a-InGaZnO4 (cooling rate 3 K/ps), O atom (bonded to 1 In, 1 Ga and 2 Zn; 2.65 Å from the defect) at an O vacancy with one H 2.4 Å away (charge -1; as H on metal; the missing O was bonded to 2 Ga and 1 Zn; the metals nearest to the vacant site are Zn at 1.4 Å, Ga at 1.4 Å, Ga at 2.0 Å, Zn at 3.4 Å and Zn at 3.7 Å) by LAK on r2SCAN geometries (remark: such values missed their lab check; a learned potential made the glass; it may ionize in a larger cell; metals trap two of the electrons, and in HSE06 such forms are almost never as stable as charge +1) -> ¹⁷O quadrupole coupling C_Q (eQV_zz/h) -3.47 MHz
cubic BAs (space group F-43m), Ti on B's site, charge -1, 2 unpaired electrons, Ti relaxed off the site, like an interstitial beside a vacancy by HSE06 (partly with r2SCAN force constants) + T-matrix (remark: not checked against measurements; leaves out scattering by the defect's spin or reorientation; from a small supercell, whose images affect the defect strongly) -> first (lowest) phonon-scattering resonance frequency, from phase shifts, whether sharp or broad 3.1 THz
antipolar orthorhombic (Pbca) ZrO2 with Ga on 12.5% of the cation sites and compensating vacancies on 3.12% of the O sites, clamped to the polar phase's (111) plane at 0% biaxial strain, in its own lowest orientation, one quasi-random Zr28Ga4O62 cell by r2SCAN+rVV10 -> average Bader charge of Ga 2.00 e, average Bader charge of Zr 2.68 e, average Bader charge of O -1.34 e
reaction Ru(dmbd)(CO)3* + O* → Ru(CH3C(CH)C(CH2)CH3)(CO)3* + OH* on Ru(10-15), dmbd: 2,3-dimethylbutadiene by optB88-vdW//rev-vdW-DF2 (remark: the same calculation in rev-vdW-DF2 missed its lab check; the barrier may be far too high, as the path may not begin at the reactant's lowest pose) -> activation energy relative to the separately adsorbed reactants 1.74 eV
additional B atom in a-Ru50Ta50, in one cell, at the most stable site, with nearby atoms Ru 2.09, Ru 2.12, Ru 2.13, Ta 2.36, Ru 2.44, Ta 2.47, Ta 2.54, Ta 2.81 Å away, without zero-point energy by PBEsol on rescaled r2SCAN geometries (remark: not checked against measurements; a learned potential made the glass) -> heat of solution per atom at the most favorable site, relative to α-rhombohedral B -1.33 eV
substrate-free Hf0.5Zr0.5O2 film 5 cation layers thick, cut parallel to the (101) plane of the tetragonal P42/nmc crystal, indices based on a 3.6 × 3.6 × 5.2 Å unit cell, alternating Hf/Zr layers, 4 extra O (peroxo) per 45 Å² on each side by r2SCAN on r2SCAN+rVV10 geometries (remark: not checked against measurements; it may have no barrier to the lower form; only metastable) -> γ_surf (mean of both faces, relative to the crystal and free O2 at 0 K) 2.05 J/m^2, energy with respect to the bulk monoclinic (P21/c) phase and isolated O2 at 0 K 690.1 meV per cation, absolute value of the vacuum-level discontinuity across the film 0.07 eV
hydroxylated β-Ga2O3(010) (5.8 terminal OH/nm², 5.8 bridging OH/nm²), C atom (in C9H17N2Zr; bonded to H, 2 C and Zr; one of 5 alike) of the adsorbed product of the step O-H* + ZrCp(NMe2)3 → O-Zr(C5H5)(NMe2)2* + HNMe2, at a coverage of 0.73/nm² by r2SCAN ΔSCF on r2SCAN+rVV10 geometries (remark: its lab check passed, but had no case like this; the product may have lower forms) -> EB(C 1s) (adsorbate-free surface E_vac = 0, calibrated to one experimental line) 289.56 eV
Hf-substituted GaAs (F-43m, 3.12% Hf occupancy on the Ga site, 6.9×10²⁰ cm⁻³), host at its undoped r2SCAN lattice constants, with an ordered array of neutral impurities by r2SCAN (remark: not checked against measurements; rough, as the carriers share unlike valleys) -> computed bandgap shift caused solely by the dopants' lattice strain -0.074 eV
the reaction BF* → B* + F* on Rh(100) by r2SCAN+rVV10//rev-vdW-DF2 (remark: not checked against measurements) -> ΔrE for separately adsorbed species 0.78 eV
oxygen interstitial close to the amorphous ZrO2/amorphous Al2O3 interface, 3.2 Å from interface 2 in a-ZrO2, bonded to 2 O for q = +2 and to 3 Zr for q = -2 by r2SCAN (remark: one site in one model; the same calculation in HSE06 missed its lab check) -> defect level (0/-2) above EV of a-ZrO2 1.03 eV
monoclinic ZrO2 (space group P21/c), Ca on Zr's site next to Ta on Zr's site, charge 0, spin 1/2, about C1 symmetry, nucleus: Ta with 7 O at 1.85 to 2.27 Å, part of the defect, 4.4 Å from the atom with the most spin by PBEsol on HSE06 geometries (remark: this charge is never the stable one) -> Voronoi spin population of the atom -0.001 electrons
regular Si-Si bond with added 2 F near the interface of SiO2 on relaxed Si0.5Ge0.5(001), within Si0.5Ge0.5, 0.7 Å from interface no. 2 by HSE06 (remark: one site in one model; not checked against measurements) -> EB (positive = exothermic binding) from 2 atomic F, same charge 0 on both sides of the reaction 9.07 eV, binding energy w.r.t. 2 gas-phase F atoms (positive when bound), Fermi level at the valence band edge of Si0.5Ge0.5 9.07 eV, Eb(2 F), free-atom reference, positive if bound, EF = E_VBM + Eg/2 of Si0.5Ge0.5 9.07 eV, E_bind (positive = bound) referenced to 2 F atoms in vacuum, EF = EC of Si0.5Ge0.5 9.07 eV
OH-terminated Si(111) (one OH per surface Si atom), band of the Hf-O stretch of O bonded to Hf and Si (mixed with the motion of the slab's own bonds; one mode per cell) at the reacting site after the step O-H* + HfCl4 → O-HfCl3* + HCl, 1.2 nm² surface cell by PBEsol (remark: not checked against measurements; an idealized termination; the product may have lower forms; rough, from few k-points) -> in-plane infrared intensity Ix + Iy per cell 87 km/mol
the first transition state in the aqueous oxidation of the Si-H bond of Si(SiH3)(OH)2-H (a cluster model of silicon) by peracetic acid with HF, 3 further explicit waters, etchant at 1 mol/L, its parts already together, multistep oxidation; at this point: Si-O forms and 3 H transfers by ωB97M-V/SMD//B3LYP-D4 -> Wiberg bond index of the Si–H bond to the leaving group 0.87, charge of the central Si in Knizia's intrinsic atomic orbital scheme 1.19 e, leaving H atom charge (IAO) -0.20 e, bond order (Wiberg) of the nascent Si–O bond 0.40
(101) face of alpha-cristobalite SiO2 carrying 4.9 hydroxyls per square nanometre as single silanols, C atom (in C9H22O4V; bonded to 3 H and C; one of 6 alike) of the adsorbed product of the step O-H* + VO(OiPr)3 → O-V(OH)(OiPr)3*, at a coverage of 0.61/nm² by r2SCAN ΔSCF on r2SCAN+rVV10 geometries (remark: not checked against measurements; the product may have lower forms) -> core-level C 1s binding-energy shift (relative to C bonded to 3 H and C in gaseous VO(OiPr)3) 0.04 eV, initial-state part of the C 1s shift (relative to C bonded to 3 H and C in gaseous VO(OiPr)3) 0.59 eV, final-state (screening) part of the C 1s shift (relative to C bonded to 3 H and C in gaseous VO(OiPr)3) -0.55 eV
reaction Al(N(CH3)2)(CH3O)* → Al(N(CH3)2)* + CH3O* on Al-terminated D023-ZrAl3(110) by r2SCAN+rVV10//rev-vdW-DF2 (remark: this method puts whole depositions too far uphill) -> ΔrE for separately adsorbed species 0.08 eV
amorphous indium-zinc oxide (1:1 In:Zn), O atom (neighbours Zn at 1.96 Å (which has 4 O), Zn at 1.98 Å (4 O), In at 2.09 Å (5 O), In at 2.28 Å (6 O)), quenched sample no. 7, free of defects by r2SCAN (remark: not checked against measurements; a learned potential made the glass) -> O 1s binding energy shift in the initial-state approximation, relative to the O mean in the pristine film 0.34 eV
titanium-doped α-Ga2O3 (R-3c), 3.12% Ga-site substitution, 1.3×10²¹ cm⁻³, dopants neutral and periodically arranged, cell fixed at undoped r2SCAN, Wyckoff site symmetry 1, no SOC by LAK on r2SCAN geometries (remark: the same calculation in HSE06 missed its lab check; another form is close in energy, and other methods may prefer it; other states lie between the host-like edges) -> computed change in Eg with doping (host-like valence edge to host-like conduction edge) 0.120 eV
Ge (space group Fd-3m, cubic), periodically ordered alloy containing 1 Si_Ge per 16 Ge lattice sites, Ge15Si (F-43m), uncharged cell, pure shear stress on (111) along [11-2], other stresses zero by r2SCAN -> bond length d of the most stretched Ge–Ge pair at a shear strain of 0% 2.462 angstrom, bond length d of the most stretched Ge–Ge pair at a shear strain of 1.4% 2.466 angstrom, bond length d of the most stretched Ge–Ge pair at a shear strain of 3.5% 2.472 angstrom, bond length d of the most stretched Ge–Ge pair at a shear strain of 7% 2.482 angstrom, bond length d of the most stretched Ge–Ge pair at a shear strain of 10.5% 2.492 angstrom, bond length d of the most stretched Ge–Ge pair at a shear strain of 14% 2.503 angstrom
ZrO2:Ce (Pca2₁, Ce on 6.25% of cation sites), coherent with the (001) plane of the polar phase at +2% biaxial strain, in its own most stable orientation, one SQS supercell (Zr30Ce2O64) by LDA (remark: not checked against measurements) -> energy difference from the polar Pca2_1 film, E − E_film(Pca2_1) -9.6 meV per formula unit
interstitial Ga in Si-rich a-SiN:H (13 at.% H), averaged over the lowest-energy site in each cell by r2SCAN+rVV10 on r2SCAN geometries (remark: not checked against measurements; the glass is a bond-switching model) -> E(+/0) - E_VBM 1.69 eV
gas-phase dissociation BH(tBu)2⁺ → B(tBu)2⁺ + H by ωB97M-V//ωB97X-D3(BJ) (remark: not checked against measurements) -> dissociation energy at 0 K 1.01 eV
Si2Cl6* → SiCl2SiCl3* + Cl* on the Ni-terminated (100) surface of δ-Ni2Si (b < a < c setting) with 1.9 PF3/nm² preadsorbed, supercell area of 1.05 nm² by RPBE//rev-vdW-DF2 (remark: the reactant is unbound in this method, so this means little) -> transition-state energy relative to the adsorbed reactant 0.58 eV
BN (space group F-43m), La on B's site, charge +2, no free-carrier scattering, 1e20 defects/cm³ by PBEsol (partly with r2SCAN force constants) + T-matrix and Boltzmann transport (remark: the same calculation in r2SCAN missed its lab check on dopants that give free carriers; the defect's scattering is probably a little low; from a small supercell, whose images affect the defect strongly) -> average phonon-defect scattering rate at 3 THz due to force-constant changes only 0.31 ns⁻¹, average phonon-defect scattering rate at 4 THz due to force-constant changes only 1.0 ns⁻¹, average phonon-defect scattering rate at 6 THz due to force-constant changes only 6.3 ns⁻¹, average phonon-defect scattering rate at 8 THz due to force-constant changes only 27 ns⁻¹, average phonon-defect scattering rate at 12 THz due to force-constant changes only 210 ns⁻¹, average phonon-defect scattering rate at 16 THz due to force-constant changes only 160 ns⁻¹
amorphous HfO2 with 6.7 F per nm², C atom (bonded to 3 H and C; 0.6 Å above the adsorbate-free surface's top heavy atom; one of 2 alike) of intact adsorbed AlEt3, coverage 0.84 per nm² by r2SCAN ΔSCF on r2SCAN+rVV10 geometries (remark: its lab check passed, but had no case like this; one small patch, and a learned potential made the glass; the surface is metastable, as it has a lower form) -> EB(C 1s) (adsorbate-free surface E_vac = 0, calibrated to one experimental line) 289.86 eV
aqueous cleavage of the Si-H bond of SiH(CH3)2-H (a cluster model of hydrogen-rich SiC or SiCO) by water, model with 3 extra explicit waters, reacting directly in pure water without forming an adduct by LC-ωPBE-D3(BJ)/SMD//B3LYP-D4 (remark: this method missed its lab check) -> free energy of the pre-reaction complex with respect to the isolated reactants at 25 °C 21.3 kJ/mol, relative Gibbs free energy of the TS for Si–O formation, Si–H cleavage and 4 H transfers at 25 °C (separated reactants = 0) 147.3 kJ/mol, product-complex free energy at 25 °C, referenced to the free reactants -52.9 kJ/mol
bilayer of GaSe-type Ga2SeTe (Te-Ga-Ga-Se from the bottom) on SnSe2 with its upper layer shifted 5/6 of the cell's long diagonal from AbC CbbC stacking, sites lettered bottom to top, anions in capitals, strained to a common lattice, AbC AccA at 1/3 by r2SCAN+rVV10 (remark: not checked against measurements; rough, as the gap is nearly or fully closed) -> energy relative to AbC AccA stacking 57.75 meV per unit cell, interlayer gap Δz between the interfacial atomic planes 3.779 angstrom, electrostatic potential difference (vacuum above minus vacuum below) -121.9 mV
SnS-type monolayer of SnSiS2 (Si and S above, Sn and S below), polarization flipped uniformly across the cell, lattice held fixed, s = path length covering all atoms by r2SCAN+rVV10 (remark: not checked against measurements; the gap closes away from the polar form, so it's sensitive to the k-mesh) -> ΔE(s = 0 → 2.71 Å) 821.6 meV per 4-atom cell, ΔE(s = 0 → 3.26 Å) 245.4 meV per 4-atom cell, ΔE(s = 0 → 3.61 Å) 0.0 meV per 4-atom cell
parallel-plate capacitor of wurtzite-type Zn0.67Mg0.33O(0001) with both Ta(110) plates grounded, 8 cation planes thick, ordered alloy with zigzag chains of the rarer cation, bcc Ta strained to fit the film, single domain, planes counted from the interface that the polarization points away from by r2SCAN+rVV10 (remark: not checked against measurements; an interface reacted) -> layer-projected DOS at the Fermi energy, cation layer 1 0.054 per eV per cation, layer-projected DOS at the Fermi energy, cation layer 2 0.0079 per eV per cation, layer-projected DOS at the Fermi energy, cation layer 3 0.0058 per eV per cation, layer-projected DOS at the Fermi energy, cation layer 4 0.0056 per eV per cation, layer-projected DOS at the Fermi energy, cation layer 5 0.0047 per eV per cation, layer-projected DOS at the Fermi energy, cation layer 6 0.0048 per eV per cation
β-Si3N4(0001) functionalized with NH2 at 6.0/nm² and NH at 6.0/nm², band of the rock of NH2 bonded to Si (3 modes per cell) at the reacting site before the step N-H* + Si(nPr)(OMe)3 → N-Si(nPr)(OMe)2* + MeOH, 1.5 nm² surface cell by PBEsol (remark: not checked against measurements; rough, from few k-points) -> in-plane infrared intensity Ix + Iy per cell 370 km/mol
rock-salt TaC (space group Fm-3m), Au on Ta's site by PBEsol (remark: a doubtful electronic state; not checked against measurements) -> hydrostatic strain-induced shift in formation energy at ΔV/V = -1.5% 121 meV, hydrostatic strain-induced shift in formation energy at ΔV/V = +1.5% -122 meV, change in defect formation energy at -2% biaxial strain in the (001) plane 178 meV, ΔE^f (σ ∥ [100], ε = -1%) 46 meV, ΔE^f (σ ∥ [100], ε = +1%) -72 meV
AlAs (space group F-43m, cubic), Zn_Al at the As core of the 90° Shockley partial dislocation, Burgers vector 1/6⟨112⟩, line along ⟨110⟩, glide plane (111), core structure: glide set, with the double-period reconstruction, one defect per 16.1 Å of line by r2SCAN -> nearest-neighbour distance of Zn in the bulk, charge state -1 2.45 angstrom, Löwdin charge of Zn in the bulk, charge state -1 1.26 e